Relaxed structures from a DFT study of these cases:
- tetrakis(dimethylamido)hafnium adsorbed on a full inhibitor layer of aniline (bound by aniline → C6H6N* + H*; 1.4 per nm²) on dried amorphous SiO2, with strained, exposed Si and 1.4 free OH per nm²
- the reaction O-H* + Hf(NMe2)4 → O-Hf(NMe2)3* + HNMe2 (Hf(NMe2)4 = tetrakis(dimethylamido)hafnium) at a full inhibitor layer of aniline (bound by aniline → C6H6N* + H*; 1.4 per nm²) on dried amorphous SiO2, with strained, exposed Si and 1.4 free OH per nm²
- the reaction [C6H5N]H* + Hf(NMe2)4 → [C6H5N]Hf(NMe2)3* + HNMe2 (Hf(NMe2)4 = tetrakis(dimethylamido)hafnium) at a full inhibitor layer of aniline (bound by aniline → C6H6N* + H*; 1.4 per nm²) on dried amorphous SiO2, with strained, exposed Si and 1.4 free OH per nm²
- tetrakis(dimethylamido)hafnium adsorbed on a full inhibitor layer of aniline (bound by aniline → C6H6N* + H*; 1.4 per nm²), less one molecule per cell, on dried amorphous SiO2, with strained, exposed Si and 1.4 free OH per nm²
- the reaction O-H* + Hf(NMe2)4 → O-Hf(NMe2)3* + HNMe2 (Hf(NMe2)4 = tetrakis(dimethylamido)hafnium) at a full inhibitor layer of aniline (bound by aniline → C6H6N* + H*; 1.4 per nm²), less one molecule per cell, on dried amorphous SiO2, with strained, exposed Si and 1.4 free OH per nm²
- the reaction [C6H5N]H* + Hf(NMe2)4 → [C6H5N]Hf(NMe2)3* + HNMe2 (Hf(NMe2)4 = tetrakis(dimethylamido)hafnium) at a full inhibitor layer of aniline (bound by aniline → C6H6N* + H*; 1.4 per nm²), less one molecule per cell, on dried amorphous SiO2, with strained, exposed Si and 1.4 free OH per nm²

They can include metastable forms and reference structures, such as a clean host or a free molecule. Learned potentials proposed many of the starting structures, and made any amorphous part.

A slab (C20H46HfN6O58Si29), relaxed in r2SCAN+rVV10 with the first 34 atoms held:
160
Lattice="12.0481 0 0 -0.1842 12.0409 0 0 0 30" pbc="T T F"
H 6.495 8.504 6
H 1.397 2.37 6.221
H 5.891 4.253 6.189
H 11.44 11.547 6.236
O 0.269 11.591 6.618
O 0.771 2.226 6.933
O 8.161 3.645 7.092
H 10.633 4.226 7.212
Si 6.606 3.958 7.436
Si 6.571 8.685 7.449
Si 0.771 0.764 7.654
O 7.192 10.182 7.744
H 2.94 4.14 7.884
Si 9.444 3.98 8.027
O 5.941 2.668 8.148
O 7.549 7.546 8.092
O 5.076 8.57 8.086
O 2.237 0.405 8.21
O 6.488 5.182 8.481
O 9.145 0.083 8.704
O 11.695 0.874 8.784
O 9.067 5.368 8.81
O 3.884 10.753 8.875
O 9.703 2.679 8.951
Si 7.654 6.183 8.968
Si 7.948 10.878 9.001
Si 3.326 0.06 9.346
Si 10.2 1.178 9.301
Si 4.285 9.267 9.312
O 8.806 9.659 9.647
O 2.968 8.441 9.835
O 6.863 11.426 10.101
O 5.329 9.28 10.562
O 2.308 11.819 10.685
Si 3.013 4.298 9.32
O 3.059 5.894 9.449
O 4.475 1.159 9.664
Si 5.357 2.517 9.657
O 4.363 3.733 9.993
O 1.783 3.606 10.117
O 7.33 6.419 10.543
Si 2.865 7.018 10.557
O 6.543 2.683 10.75
O 10.361 1.11 10.9
O 1.4 6.774 11.213
Si 9.206 9.485 11.212
O 10.677 10.043 11.498
Si 1.309 3.319 11.641
O 11.739 3.3 11.557
O 4.119 7.048 11.6
O 9.024 7.963 11.697
Si 7.113 11.484 11.741
O 9.05 3.201 11.772
O 7.943 0.892 11.939
Si 10.459 2.382 11.903
Si 7.604 2.459 11.946
Si 4.963 8.417 11.924
Si 7.677 7.098 11.964
Si 1.995 0.3 12.119
O 8.204 10.367 12.105
O 1.961 1.931 12.191
O 0.313 11.823 12.328
O 6.405 7.977 12.499
O 1.753 4.578 12.597
Si 1.182 6.107 12.672
Si 11.43 10.612 12.806
O 4.006 9.284 12.888
O 5.995 11.29 12.902
O 7.978 6.067 13.183
O 11.716 6.063 13.258
O 0.21 9.331 13.327
O 2.715 11.625 13.25
O 10.731 1.838 13.393
O 7.051 2.788 13.43
O 1.924 7.181 13.656
Si 3.345 10.306 13.962
O 10.483 11.269 13.968
H 5.457 5.635 14.155
Si 1.12 8.443 14.326
Si 10.21 0.726 14.446
O 8.616 0.849 14.563
Si 5.963 11.325 14.583
H 3.098 5.244 14.748
Si 8.356 6.567 14.69
H 1.025 0.521 14.837
Si 7.367 1.878 14.762
O 8.291 8.169 14.786
H 7.614 8.886 14.819
O 2.236 9.488 14.848
Si 11.458 6.266 14.87
O 6.138 0.867 15.007
O 4.464 10.827 14.964
O 9.878 6.189 15.097
C 5.172 5.489 15.191
O 0.062 7.708 15.337
O 7.027 10.437 15.387
C 3.844 5.264 15.529
H 3.274 0.956 15.747
H -0.035 4.219 15.683
C 1.133 1.019 15.794
H 7.685 3.832 15.775
O 0.18 5.154 15.758
N 7.51 5.654 15.889
N 10.76 1.166 16.002
O 7.72 2.874 15.974
H 5.412 8.409 15.998
H 9.328 9.359 16.09
C 6.141 5.492 16.192
C 2.399 1.256 16.312
C -0.01 1.411 16.499
H 3.784 8.843 16.532
H 10.021 1.536 16.587
H 8.072 5.604 16.732
C 3.464 5.044 16.847
C 4.795 8.607 16.879
H 10.518 11.201 17.01
H 2.423 4.873 17.086
N 9.291 9.486 17.102
H 10.171 7.564 17.3
H 11.398 9.683 17.29
C 2.547 1.877 17.547
C 5.769 5.24 17.514
H 8.402 7.617 17.533
H 4.731 7.681 17.463
C 10.486 10.243 17.523
Hf 7.204 10.468 17.599
H 5.267 0.522 17.695
C 0.148 2.046 17.738
H 6.091 2.083 17.684
C 9.341 8.143 17.71
N 5.346 9.688 17.664
C 4.438 5.022 17.838
H 3.534 2.076 17.942
N 7.342 0.412 18.012
H 8.532 2.146 18.123
C 6.069 1.097 18.164
C 1.417 2.27 18.253
H 11.316 2.359 18.291
H 6.531 5.22 18.289
H 3.53 10.494 18.372
H 9.373 0.633 18.523
C 8.42 1.166 18.61
H 10.445 10.405 18.6
H 9.467 8.254 18.784
C 4.458 10.041 18.753
H 4.165 4.836 18.87
H 5.813 1.239 19.226
H 1.519 2.764 19.212
H 6.356 8.037 19.309
H 4.177 9.158 19.348
H 4.931 10.756 19.431
N 7.576 9.738 19.524
H 8.248 1.351 19.682
C 7.035 8.495 20.031
H 8.87 11.262 20.198
H 7.827 7.759 20.264
C 8.46 10.304 20.518
H 9.313 9.639 20.751
H 6.479 8.651 20.969
H 7.937 10.475 21.473

A slab (C18H39HfN5O58Si29), relaxed in r2SCAN+rVV10 with the first 34 atoms held:
150
Lattice="12.0481 0 0 -0.1842 12.0409 0 0 0 30" pbc="T T F"
H 6.495 8.504 6
H 1.397 2.37 6.221
H 5.891 4.253 6.189
H 11.44 11.547 6.235
O 0.269 11.591 6.618
O 0.771 2.226 6.933
O 8.161 3.645 7.092
H 10.633 4.226 7.212
Si 6.606 3.958 7.436
Si 6.571 8.685 7.449
Si 0.771 0.764 7.654
O 7.192 10.182 7.744
H 2.94 4.14 7.884
Si 9.444 3.98 8.027
O 5.941 2.668 8.148
O 7.549 7.546 8.092
O 5.076 8.57 8.086
O 2.237 0.405 8.21
O 6.488 5.182 8.481
O 9.145 0.083 8.704
O 11.695 0.874 8.784
O 9.067 5.368 8.81
O 3.884 10.753 8.875
O 9.703 2.679 8.951
Si 7.654 6.183 8.968
Si 7.948 10.878 9.001
Si 3.326 0.06 9.346
Si 10.2 1.178 9.301
Si 4.285 9.267 9.312
O 8.806 9.659 9.647
O 2.968 8.441 9.835
O 6.863 11.426 10.101
O 5.329 9.28 10.562
O 2.308 11.819 10.685
Si 3.013 4.294 9.324
O 3.042 5.89 9.46
O 4.475 1.162 9.663
Si 5.363 2.518 9.663
O 4.372 3.739 9.992
O 1.793 3.587 10.125
O 7.337 6.405 10.55
Si 2.849 7.02 10.565
O 6.542 2.682 10.773
O 10.361 1.099 10.901
O 1.387 6.772 11.226
Si 9.174 9.494 11.227
O 10.654 10.013 11.522
Si 1.308 3.305 11.647
O 11.742 3.276 11.564
O 4.111 7.052 11.599
O 8.993 7.975 11.74
Si 7.091 11.517 11.721
O 9.07 3.202 11.764
Si 10.463 2.359 11.92
Si 4.95 8.421 11.924
O 7.96 0.902 11.955
Si 7.622 2.472 11.963
Si 7.661 7.083 11.972
Si 1.982 0.282 12.119
O 8.143 10.365 12.109
O 1.957 1.916 12.206
O 0.298 11.802 12.302
O 6.396 7.979 12.499
O 1.735 4.57 12.601
Si 1.17 6.103 12.691
Si 11.432 10.59 12.814
O 5.867 11.404 12.773
O 4.017 9.286 12.907
O 7.952 6.089 13.224
O 2.688 11.598 13.249
O 11.704 6.069 13.29
O 0.232 9.322 13.348
O 10.726 1.824 13.418
O 7.125 2.834 13.46
O 1.943 7.164 13.658
O 10.461 11.248 13.94
Si 3.332 10.301 13.979
H 5.592 5.375 14.095
Si 1.147 8.425 14.344
H 7.445 8.675 14.333
Si 5.894 11.423 14.442
Si 10.215 0.696 14.473
H 3.238 4.805 14.518
O 8.625 0.849 14.589
H 0.964 1.287 14.568
Si 7.397 1.899 14.789
Si 8.255 6.529 14.765
O 6.117 0.926 14.945
Si 11.407 6.306 14.894
O 2.265 9.458 14.878
O 7.743 8.061 15.026
O 7.03 10.481 15.026
O 4.459 10.866 14.955
C 5.248 5.219 15.112
O 9.824 6.441 15.1
H 3.277 1.381 15.421
C 3.92 4.888 15.354
O 0.124 7.676 15.366
C 1.152 1.211 15.632
H 11.732 4.202 15.659
O -0.026 5.108 15.791
H 4.881 8.245 15.764
N 10.81 1.027 16.035
H 7.751 3.761 15.953
N 7.528 5.521 15.954
C 2.452 1.276 16.115
O 7.724 2.788 16.078
C 6.142 5.302 16.177
C 0.071 1.088 16.513
C 3.47 4.637 16.643
H 10.241 10.467 16.569
H 10.103 1.088 16.756
H 2.435 4.377 16.818
H 8.024 5.618 16.835
C 4.662 8.274 16.835
H 11.171 9.01 16.927
Hf 7.41 9.659 16.868
H 3.874 9.022 16.997
H 4.259 7.294 17.112
C 10.408 9.688 17.322
C 2.699 1.229 17.482
C 5.697 5.041 17.472
H 5.177 11.463 17.473
N 5.858 8.588 17.595
N 9.173 9 17.632
H 6.136 0.995 17.713
C 4.37 4.712 17.701
C 0.325 1.047 17.888
H 3.713 1.297 17.852
N 7.221 11.356 17.991
C 5.922 11.997 18.073
H 10.048 7.144 18.154
H 10.835 10.182 18.209
H 6.401 5.086 18.297
C 1.628 1.117 18.36
H 8.492 1.061 18.485
H 11.542 0.956 18.579
C 9.372 7.913 18.562
H 4.038 4.509 18.713
C 8.372 0.01 18.805
H 8.418 7.434 18.803
H 9.16 11.557 18.759
C 5.605 8.545 19.022
H 5.553 12.016 19.111
H 5.332 7.53 19.345
H 4.78 9.215 19.309
H 1.805 1.08 19.429
H 9.82 8.257 19.508
H 6.491 8.853 19.586
H 8.066 0.043 19.863

A slab (C12H22N2O58Si29), relaxed in r2SCAN+rVV10 with the first 34 atoms held:
123
Lattice="12.0481 0 0 -0.1842 12.0409 0 0 0 27.5" pbc="T T F"
H 6.495 8.504 6
H 1.397 2.37 6.221
H 5.891 4.253 6.189
H 11.44 11.547 6.235
O 0.269 11.591 6.618
O 0.771 2.226 6.933
O 8.161 3.645 7.092
H 10.633 4.226 7.212
Si 6.606 3.958 7.436
Si 6.571 8.685 7.449
Si 0.771 0.764 7.654
O 7.192 10.182 7.743
H 2.94 4.14 7.884
Si 9.444 3.98 8.027
O 5.941 2.668 8.148
O 7.549 7.546 8.092
O 5.076 8.57 8.086
O 2.237 0.405 8.21
O 6.488 5.182 8.481
O 9.145 0.083 8.704
O 11.695 0.874 8.784
O 9.067 5.368 8.81
O 3.884 10.753 8.875
O 9.703 2.679 8.951
Si 7.654 6.183 8.968
Si 7.948 10.878 9
Si 3.326 0.06 9.347
Si 10.2 1.178 9.301
Si 4.285 9.267 9.312
O 8.806 9.659 9.647
O 2.968 8.441 9.835
O 6.863 11.426 10.101
O 5.329 9.28 10.562
O 2.308 11.819 10.685
Si 3.033 4.296 9.317
O 3.079 5.892 9.426
O 4.475 1.158 9.659
Si 5.364 2.508 9.661
O 4.382 3.733 9.999
O 1.803 3.597 10.111
O 7.338 6.406 10.547
Si 2.864 7.009 10.54
O 6.542 2.626 10.776
O 10.361 1.108 10.903
O 1.394 6.737 11.172
Si 9.162 9.493 11.232
O 10.623 10.069 11.539
Si 1.331 3.306 11.633
O 11.761 3.27 11.557
O 4.118 7.031 11.581
O 9.054 3.208 11.724
O 9.008 7.968 11.706
Si 7.081 11.515 11.712
Si 10.457 2.387 11.898
Si 4.964 8.393 11.918
O 7.98 0.879 12.017
Si 7.629 2.453 11.962
Si 7.679 7.075 11.978
Si 1.995 0.276 12.132
O 8.105 10.346 12.113
O 1.99 1.916 12.184
O 0.299 11.837 12.354
O 6.401 7.951 12.503
O 1.762 4.568 12.588
Si 1.172 6.1 12.647
O 5.823 11.437 12.734
Si 11.384 10.645 12.841
O 4.014 9.255 12.891
O 8.002 6.048 13.192
O 11.709 6.032 13.236
O 2.711 11.573 13.25
O 10.662 1.902 13.42
O 0.161 9.381 13.408
O 7.131 2.825 13.456
O 1.893 7.211 13.595
O 10.374 11.332 13.927
Si 3.33 10.253 13.973
H 5.558 4.878 14.241
H 0.815 2.028 14.347
Si 1.09 8.432 14.339
Si 5.855 11.433 14.392
Si 10.235 0.79 14.511
H 3.122 5 14.65
Si 8.409 6.524 14.706
O 8.65 0.941 14.789
Si 7.355 1.956 14.832
H 3.212 2.29 14.841
O 8.41 8.132 14.813
H 7.637 8.716 14.786
H 7.952 10.808 14.796
O 6.123 0.906 14.945
Si 11.479 6.202 14.863
O 2.246 9.438 14.872
O 7.056 10.477 14.932
O 4.499 10.774 14.946
C 5.171 5.366 15.129
O 9.905 6.069 15.115
C 1.196 1.757 15.322
O 0.066 7.645 15.335
C 3.806 5.437 15.365
C 2.548 1.91 15.608
H 0.11 4.147 15.587
O 0.256 5.091 15.696
H 7.496 3.909 15.936
N 7.462 5.701 15.899
N 11.001 1.1 16.001
O 7.46 2.933 16.087
C 6.058 5.878 16.075
C 0.316 1.256 16.288
C 3.311 6.03 16.522
H 2.245 6.055 16.7
H 10.429 0.964 16.822
H 7.934 5.812 16.793
C 3.046 1.587 16.863
H 4.099 1.709 17.079
C 5.568 6.485 17.23
C 4.199 6.56 17.449
C 0.821 0.938 17.552
C 2.169 1.108 17.831
H 6.263 6.884 17.961
H 0.151 0.547 18.311
H 3.828 7.028 18.353
H 2.54 0.854 18.817

A slab (C20H46HfN6O58Si29), relaxed in r2SCAN+rVV10 with the first 34 atoms held:
160
Lattice="12.0481 0 0 -0.1842 12.0409 0 0 0 30" pbc="T T F"
H 6.495 8.504 6
H 1.397 2.37 6.221
H 5.891 4.253 6.189
H 11.44 11.547 6.236
O 0.269 11.591 6.618
O 0.771 2.226 6.933
O 8.161 3.645 7.092
H 10.633 4.226 7.212
Si 6.606 3.958 7.436
Si 6.571 8.685 7.449
Si 0.771 0.764 7.654
O 7.192 10.182 7.744
H 2.94 4.14 7.884
Si 9.444 3.98 8.027
O 5.941 2.668 8.148
O 7.549 7.546 8.092
O 5.076 8.57 8.086
O 2.237 0.405 8.21
O 6.488 5.182 8.481
O 9.145 0.083 8.704
O 11.695 0.874 8.784
O 9.067 5.368 8.81
O 3.884 10.753 8.875
O 9.703 2.679 8.951
Si 7.654 6.183 8.968
Si 7.948 10.878 9.001
Si 3.326 0.06 9.346
Si 10.2 1.178 9.301
Si 4.285 9.267 9.312
O 8.806 9.659 9.647
O 2.968 8.441 9.835
O 6.863 11.426 10.101
O 5.329 9.28 10.562
O 2.308 11.819 10.685
Si 3.039 4.301 9.316
O 3.115 5.898 9.411
O 4.478 1.154 9.656
Si 5.368 2.503 9.662
O 4.381 3.725 10.002
O 1.799 3.633 10.119
O 7.337 6.407 10.547
Si 2.875 7.004 10.529
O 6.547 2.619 10.774
O 10.359 1.1 10.905
O 1.395 6.711 11.136
Si 9.172 9.494 11.227
O 10.635 10.071 11.521
Si 1.332 3.309 11.636
O 11.764 3.255 11.571
O 4.115 7.033 11.586
O 9.062 3.202 11.702
O 9.016 7.966 11.696
Si 7.086 11.509 11.712
Si 10.457 2.372 11.913
Si 4.964 8.397 11.919
O 7.97 0.876 12.043
Si 7.638 2.453 11.958
Si 7.683 7.082 11.972
Si 1.995 0.285 12.133
O 8.111 10.34 12.106
O 2.008 1.925 12.167
O 0.294 11.861 12.357
O 6.402 7.953 12.5
O 1.753 4.574 12.607
Si 1.162 6.108 12.62
O 5.821 11.407 12.722
Si 11.361 10.677 12.832
O 4.011 9.258 12.891
O 11.7 6.028 13.216
O 8.01 6.059 13.192
O 2.709 11.58 13.254
O 10.632 1.909 13.441
O 0.147 9.42 13.415
O 7.162 2.856 13.451
O 1.867 7.243 13.551
O 10.316 11.349 13.88
Si 3.336 10.262 13.971
H 5.548 5.038 14.237
Si 1.081 8.461 14.32
Si 5.867 11.437 14.375
H 0.585 2.56 14.472
Si 10.266 0.791 14.571
H 3.122 5.286 14.606
Si 8.418 6.566 14.693
H 7.681 8.787 14.737
Si 7.366 1.984 14.828
H 3.004 2.981 14.755
Si 11.479 6.218 14.836
O 8.434 8.173 14.759
O 6.139 0.922 14.887
O 8.676 0.999 14.87
O 2.249 9.442 14.868
O 7.08 10.503 14.931
O 4.514 10.776 14.94
H 7.962 10.896 14.913
C 5.173 5.539 15.123
O 9.909 6.103 15.119
C 1.143 2.042 15.247
C 3.811 5.678 15.341
O 0.067 7.656 15.312
C 2.507 2.263 15.396
H 0.45 4.223 15.36
O 0.229 5.1 15.693
H 7.413 3.967 15.887
N 7.464 5.781 15.906
N 11.109 0.959 16.015
C 0.458 1.108 16.047
O 7.366 2.998 16.066
C 6.069 6.009 16.081
H 11.261 10.413 16.12
H 10.027 9.17 16.345
C 3.235 1.57 16.355
H 4.295 1.752 16.473
C 3.327 6.285 16.494
H 2.26 6.367 16.655
H 7.945 5.884 16.795
H 11.097 3.103 16.94
C 10.702 9.856 16.871
C 1.23 0.367 16.961
C 2.588 0.607 17.12
C 5.593 6.63 17.233
H 7.393 11.686 17.207
C 4.226 6.766 17.437
H 11.417 9.231 17.433
H 6.481 1.002 17.542
H 0.569 11.628 17.545
N 9.984 10.754 17.748
H 3.149 0.021 17.841
H 9.033 3.884 17.777
H 10.306 5.144 17.825
C 7.236 0.336 17.978
N 10.987 3.134 17.952
H 6.297 7.002 17.971
Hf 10.294 0.734 18.074
H 0.583 4.477 18.089
C 9.983 4.176 18.224
H 8.465 9.36 18.229
H 0.989 2.754 18.285
H 3.865 7.246 18.339
N 8.344 1.091 18.531
C 0.251 3.523 18.508
C 9.233 9.979 18.721
H 6.55 11.784 18.759
H 7.175 2.735 19.157
H 9.849 4.277 19.302
H 9.89 9.297 19.284
H 8.731 10.627 19.443
H -0.074 10.732 19.473
C 7.858 1.976 19.568
H 0.164 3.62 19.588
N 11.335 0.59 19.841
H 8.674 2.497 20.069
C -0.063 11.515 20.233
H 7.304 1.419 20.338
H 0.983 11.826 20.388
H 10.666 2.421 20.641
C 11.258 1.547 20.921
H 0.206 1.909 21.224
H 11.641 11.067 21.178
H 10.789 1.11 21.817

A slab (C18H39HfN5O58Si29), relaxed in r2SCAN+rVV10 with the first 34 atoms held:
150
Lattice="12.0481 0 0 -0.1842 12.0409 0 0 0 30" pbc="T T F"
H 6.495 8.504 6
H 1.397 2.37 6.221
H 5.891 4.253 6.189
H 11.44 11.547 6.235
O 0.269 11.591 6.618
O 0.771 2.226 6.933
O 8.161 3.645 7.092
H 10.633 4.226 7.212
Si 6.606 3.958 7.436
Si 6.571 8.685 7.449
Si 0.771 0.764 7.654
O 7.192 10.182 7.744
H 2.94 4.14 7.884
Si 9.444 3.98 8.027
O 5.941 2.668 8.148
O 7.549 7.546 8.092
O 5.076 8.57 8.086
O 2.237 0.405 8.21
O 6.488 5.182 8.481
O 9.145 0.083 8.704
O 11.695 0.874 8.784
O 9.067 5.368 8.81
O 3.884 10.753 8.875
O 9.703 2.679 8.951
Si 7.654 6.183 8.968
Si 7.948 10.878 9.001
Si 3.326 0.06 9.346
Si 10.2 1.178 9.301
Si 4.285 9.267 9.312
O 8.806 9.659 9.647
O 2.968 8.441 9.835
O 6.863 11.426 10.101
O 5.329 9.28 10.562
O 2.308 11.819 10.685
Si 3.034 4.301 9.318
O 3.09 5.898 9.424
O 4.475 1.157 9.657
Si 5.365 2.507 9.66
O 4.383 3.732 9.999
O 1.802 3.619 10.121
O 7.344 6.407 10.55
Si 2.866 7.009 10.541
O 6.549 2.623 10.767
O 10.365 1.107 10.903
O 1.396 6.726 11.174
Si 9.176 9.494 11.226
O 10.644 10.064 11.511
Si 1.337 3.311 11.643
O 11.767 3.271 11.569
O 4.117 7.035 11.586
O 9.063 3.209 11.708
O 9.018 7.969 11.703
Si 7.092 11.514 11.709
Si 10.462 2.384 11.904
Si 4.966 8.397 11.919
O 7.98 0.88 12.026
Si 7.638 2.456 11.951
Si 7.687 7.081 11.978
Si 2 0.286 12.135
O 8.122 10.348 12.107
O 2.004 1.923 12.175
O 0.301 11.854 12.36
O 6.405 7.954 12.502
O 1.769 4.572 12.608
Si 1.176 6.103 12.655
O 5.832 11.414 12.725
Si 11.374 10.663 12.822
O 4.015 9.261 12.89
O 8.019 6.065 13.201
O 11.725 6.018 13.274
O 2.721 11.586 13.255
O 10.649 1.904 13.425
O 7.144 2.846 13.44
O 0.164 9.409 13.402
O 1.887 7.236 13.588
O 10.317 11.328 13.869
Si 3.344 10.266 13.973
H 5.513 4.972 14.309
Si 1.093 8.464 14.329
Si 5.879 11.43 14.378
Si 10.252 0.782 14.528
H 0.564 2.661 14.598
H 3.094 5.279 14.717
Si 8.431 6.551 14.709
O 8.67 0.991 14.827
Si 7.361 1.98 14.819
O 8.44 8.159 14.805
H 7.668 8.746 14.778
H 7.986 10.81 14.751
O 6.143 0.91 14.904
H 2.991 3.021 14.875
Si 11.495 6.234 14.894
O 2.255 9.454 14.872
O 7.092 10.49 14.925
O 4.528 10.767 14.942
O 9.92 6.089 15.138
C 5.163 5.518 15.179
C 1.13 2.047 15.291
O 0.068 7.69 15.333
C 2.498 2.24 15.44
C 3.807 5.69 15.417
H 0.182 4.223 15.699
O 0.281 5.176 15.785
H 7.432 3.961 15.889
N 7.474 5.749 15.91
N 11.094 0.926 15.979
C 0.46 1.04 15.999
O 7.365 2.989 16.054
C 6.085 6.011 16.099
C 3.231 1.442 16.308
H 4.294 1.603 16.43
H 11.031 9.995 16.463
C 3.357 6.356 16.551
H 2.295 6.457 16.731
C 1.229 0.193 16.812
H 7.964 5.828 16.798
C 2.591 0.408 16.98
H 9.786 8.925 17.094
C 5.643 6.696 17.23
H 0.571 11.4 17.323
C 10.616 9.584 17.386
C 4.283 6.864 17.453
H 6.612 1.004 17.595
H 7.442 11.592 17.551
H 2.974 11.787 17.624
H 6.368 7.087 17.935
H 11.389 8.958 17.855
Hf 10.403 0.601 17.962
H 11.242 3.18 17.978
C 7.367 0.431 18.148
H 3.948 7.39 18.339
N 10.167 10.645 18.267
N 8.539 1.238 18.431
H 0.901 3.016 18.416
H 7.489 3.055 18.621
C 11.923 2.891 18.794
H 6.892 0.077 19.077
N 11.665 1.53 19.226
C 8.188 2.423 19.185
H 8.643 9.504 19.192
H 9.078 3.013 19.417
C 9.514 10.125 19.452
H 11.764 3.619 19.603
H 1.575 1.125 19.894
H 7.705 2.162 20.139
H 10.195 9.503 20.05
H 9.16 10.94 20.091
C 0.533 1.087 20.247
H 0.311 0.057 20.534
H 0.469 1.713 21.149

A slab (C14H39HfN5O58Si29), relaxed in r2SCAN+rVV10 with the first 34 atoms held:
146
Lattice="12.0481 0 0 -0.1842 12.0409 0 0 0 30" pbc="T T F"
H 6.495 8.504 6
H 1.397 2.37 6.221
H 5.891 4.253 6.189
H 11.44 11.547 6.236
O 0.269 11.591 6.618
O 0.771 2.226 6.933
O 8.161 3.645 7.092
H 10.633 4.226 7.212
Si 6.606 3.958 7.436
Si 6.571 8.685 7.449
Si 0.771 0.764 7.654
O 7.192 10.182 7.744
H 2.94 4.14 7.884
Si 9.444 3.98 8.027
O 5.941 2.668 8.148
O 7.549 7.546 8.092
O 5.076 8.57 8.086
O 2.237 0.405 8.21
O 6.488 5.182 8.481
O 9.145 0.083 8.704
O 11.695 0.874 8.784
O 9.067 5.368 8.81
O 3.884 10.753 8.875
O 9.703 2.679 8.951
Si 7.654 6.183 8.968
Si 7.948 10.878 9.001
Si 3.326 0.06 9.346
Si 10.2 1.178 9.301
Si 4.285 9.267 9.312
O 8.806 9.659 9.647
O 2.968 8.441 9.835
O 6.863 11.426 10.101
O 5.329 9.28 10.562
O 2.308 11.819 10.685
Si 2.941 4.264 9.356
O 2.97 5.863 9.478
O 4.484 1.148 9.651
Si 5.344 2.515 9.66
O 4.324 3.711 9.998
O 1.727 3.571 10.215
O 7.377 6.362 10.565
Si 2.857 7.016 10.577
O 6.52 2.627 10.792
O 10.33 1.029 10.884
Si 9.248 9.524 11.212
O 1.427 6.782 11.307
O 4.174 7.014 11.545
O 9.097 7.975 11.569
O 10.685 10.093 11.649
O 9.067 3.164 11.691
Si 7.085 11.513 11.681
Si 1.323 3.249 11.773
O 11.76 3.037 11.891
Si 7.785 7.108 11.941
Si 5.029 8.362 11.9
Si 10.376 2.211 11.993
Si 7.61 2.503 11.983
O 8.153 10.374 12.046
O 7.914 0.898 12.121
Si 2.065 0.239 12.193
O 2.089 1.884 12.26
O 6.491 7.968 12.454
O 0.363 11.828 12.547
O 5.783 11.447 12.627
O 1.729 4.568 12.667
Si 1.225 6.135 12.79
O 4.115 9.204 12.913
Si 11.399 10.641 13.01
O 8.212 6.256 13.256
O 2.884 11.562 13.267
O 10.16 1.448 13.383
O 11.79 6.137 13.442
O 7.162 2.978 13.464
O 0.261 9.431 13.572
O 2.015 7.246 13.697
H 6.26 5.253 13.926
H 4.024 4.263 13.984
Si 3.571 10.264 13.998
O 10.264 11.18 14.096
Si 9.273 0.305 14.202
Si 6.078 11.639 14.244
H 8.335 9.322 14.314
O 8.973 8.604 14.399
O 7.705 11.323 14.377
Si 1.258 8.492 14.457
H 0.887 2.753 14.718
C 5.586 5.513 14.728
Si 8.592 7.047 14.65
O 6.064 1.089 14.822
C 4.316 4.947 14.773
H 0.604 0.996 14.863
Si 7.233 2.231 14.933
O 2.465 9.497 14.929
O 4.885 10.727 14.878
Si 11.54 6.338 15.071
O 8.643 1.443 15.24
O 9.941 6.436 15.295
C 0.578 1.952 15.403
O 0.272 7.74 15.511
H 11.571 2.152 15.646
H 3.213 2.349 15.609
C 6.009 6.391 15.736
H 2.435 4.821 15.822
C 3.43 5.248 15.798
N 7.294 6.93 15.765
H 2.903 0.63 15.881
O 0.109 5.097 15.851
H 6.383 3.99 15.974
O 6.998 3.258 16.137
C 2.783 1.631 16.32
N 1.395 1.916 16.599
H 7.45 7.475 16.603
H 11.777 4.643 16.702
C 3.835 6.144 16.783
C 5.104 6.704 16.761
H 11.341 11.527 16.785
H 9.64 3.013 17.003
H 9.414 4.758 17.119
H 9.601 11.613 17.148
H 3.377 1.667 17.235
H 5.404 7.399 17.539
H 3.15 6.417 17.579
C 10.61 11.593 17.593
C 9.779 3.875 17.658
N 11.188 4.027 18.031
Hf 0.286 2.257 18.238
H 10.679 10.668 18.183
N 11.037 0.722 18.404
H 11.038 6.104 18.416
H 9.135 3.733 18.536
H 2.483 3.818 18.667
C 11.361 5.176 18.911
H 9.048 0.952 19.105
H 0.363 5.3 19.188
C 10.078 0.865 19.482
C 2.523 3.384 19.678
H 3.521 2.935 19.784
H 10.776 5.079 19.836
N 1.465 2.407 19.866
H 10.283 1.773 20.067
H 10.114 0.016 20.179
H 2.45 4.216 20.394
C 1.515 1.77 21.16
H 0.703 1.046 21.257
H 2.463 1.234 21.313
H 1.419 2.502 21.975
